compound, space group, system, functional, remark, result, observed
Ba2SrAg6, P-31m, "neutral Sr-on-Ba antisite, 27-atom cell, from the pure elements", HSE06, doubtful: it includes the strain energy of another functional's geometry, formation energy -0.01 eV, -
AuAs2OF11, P1, close pair, r2SCAN, -, "near-Fermi-level density of states (DOS, window half-width ≈ 0.4 eV) 0.026 states/eV per atom", -
4H-NbSe2, P-6m2, "N substituting for Se (site 3 of 4), 1 in 24", r²SCAN+D3(BJ), -, energy of substitution 0.99 eV, -
NiIr3, No. 123, -, WC, -, computed E_gap 0.00 eV, -
Ni4PdCo, No. 12, -, r2SCAN, -, magnetic moment 0.85 μB per atom, -
ZrS3, No. 11, "Ag dopant on a Zr site (AgZr), 12.5% Ag-doped", rev-vdW-DF2, -, total magnetic moment per cell 0.904 μB; maximum spin magnetic moment on a single atom 0.117 μB, -
W2V2S7Se, P3m1, "neutral V vacancy (next to 6 S), 36-atom cell", PBEsol+DMFT, -, largest local d moment surviving at long times in the paramagnet 0.486 μB; largest instantaneous d-shell moment m_inst 1.832 μB, -
cubic SnCa2, -, -, evGW0@r²SCAN, -, computed largest Eg near the Fermi energy 0.988 eV; computed HOMO-LUMO gap 0.988 eV, "SnCa2 (PbCl2 type, Pnma): band gap 0.9 eV"
A15 Nb3Te, -, -, r2SCAN, -, "near-Fermi-level density of states (DOS, window half-width ≈ 0.4 eV) 0.485 states/eV per atom; Voigt–Reuss–Hill shear modulus 93.56 GPa; E_Hill 238.3 GPa; C11 322.4 GPa; C12 102.1 GPa; C44 83.88 GPa", -
Pd3K2Te4, No. 69, "(001) slab, 6.7 Å thin film", HSE06, -, computed E_gap 1.23 eV, -
WAlO4, C2/m, -, r²SCAN+rVV10, -, heat of formation -2.76 eV atom⁻¹, -
Bi2Ti, No. 70, "(100) slab, 8.6 Å thin film", PBEsol, -, workfunction 4.15 eV, -